compound; symmetry; functional; bulk modulus [GPa]
MgTi2O4; I41/a; r2SCAN+U; 163
Ba₃N₂O₁₂Si₆; P3̄, trigonal; r2SCAN+rVV10; 82